orthorhombic ordered Mg0.25Zn0.75S (Pmm2, No. 25), P replacing S (next to 2 Mg and 2 Zn), doped with 25% phosphorus and biaxially strained by +3% in the (001) plane | RPBE (remark: doubtful) | net μ_spin per cell: 0.336 μ_B | maximum atom-resolved spin moment: 0.218 μ_B
monoclinic ordered Si1.5Ge1.5N4 (Pm, No. 6) | PBE+D3(BJ) | calculated energy gap: 3.09 eV
orthorhombic MoSe4Ti (Pmma, No. 51), 2D sheet, 3-layer slab | DFT-LDA | density of states within about 0.2 eV of the Fermi energy: 0.585 states/eV per atom
1T-HfS2 (P-3m1), sheet, 1 layer | rev-vdW-DF2 | calculated energy gap: 1.32 eV; vs experimental value: bulk HfS2 (P-3m1): band gap 1.96 eV (indirect)
orthorhombic ordered Hf0.5Ti0.5Si (Pmn21, No. 31), Zr replacing Hf, 12.5% Zr substitution | PBE+rVV10L | density of states within about 0.4 eV of the Fermi energy: 0.360 states/eV per atom
BiGaO3 (C2/m), (001) surface, 20.7 Å film | DFT (PBE) | electron affinity χ: 3.18 eV
Bh CoPt, (11-20) slab, film thickness 5.4 Å | DFT (PBEsol) | density of states within about 0.2 eV of the Fermi energy: 1.469 states/eV per atom | spin polarization around the Fermi energy: -72.63 % | maximum atom-resolved spin moment: 2.005 μ_B
orthorhombic InN3Sc2 (Immm, No. 71), (001) slab, film thickness 14.4 Å | DFT (PBEsol) | surface energy γ: 2.76 J/m^2
cubic GeRu (Pm-3m, No. 221), (110) slab, film thickness 17.0 Å | DFT-LDA | WF: 5.09 eV
orthorhombic ordered In0.25Ga0.25Al0.5As0.5Sb0.5 (Fmm2, No. 42) | r2SCAN meta-GGA | ΔH_f: -0.36 eV per atom
rhombohedral GaInO4Zn (R3m, No. 160), (11-20) slab, film thickness 6.6 Å | revPBE+D3(BJ) | electron affinity χ: 4.50 eV
rhombohedral CdMg2O3 (R3, No. 146) | r2SCAN meta-GGA | mean atomic volume: 13.3 Å³/atom